| compound | symmetry | theory | remark | result |
|---|---|---|---|---|
| BaRhSi | P4/nmm | optB86b-vdW | - | net spin moment 0.00 μB per atom |
| double perovskite Ba2YSbO6 | - | G0W0@r2SCAN | - | computed difference between the direct and fundamental G0W0 band gaps without excitonic effects 0.00 eV |
| sodium boride NaB6 | Pm-3m | r2SCAN+rVV10 | - | formation energy from the elements -0.05 eV atom⁻¹ |
| barium tungsten molybdenum oxide Ba3W2Mo2O12 | P-4m2 | r2SCAN+U | - | largest site-resolved magnetic moment 1.64 μB; Js 0.00 T; min(E_non-FM) − EFM -80.4 meV per magnetic atom |
| Y2CSe | R-3m | r2SCAN+rVV10 | - | density ρ 5.57 g cm⁻³; cohesive energy Ec 6.21 eV atom⁻¹; DOS at EF 0.01 per eV per atom |
| Eu-Mg-Pd compound Eu2MgPd2 | Immm | DFT (PBE) | - | formation energy from the elements -0.67 eV atom⁻¹ |
| Np2Zr3Si4 | P63/mcm | DFT (r2SCAN) | - | net spin moment 0.00 μB per atom |
| Y-Sc-In compound Y2ScIn3 | P4/mmm | DFT (PBE) | - | V/N 25.3 Å^3/atom |
| As2TeSe2 | Cmc21 | r2SCAN+rVV10 | without LO-TO splitting | highest-frequency Γ mode without LO–TO splitting 268 cm^-1 |
| potassium sodium oxide KNaO | P4/nmm | DFT (PBE) | - | net spin moment 0.00 μB per atom |
| trichlorosulfonium hexachloroantimonate | C2/m | r2SCAN+D4 | - | density ρ 2.45 g cm⁻³; E_compound − E_competing phases -45 meV atom⁻¹ |
| ordered Cs0.5Li0.5Pb | Fd-3m | DFT (PBE) | - | V/N 40.7 Å^3/atom |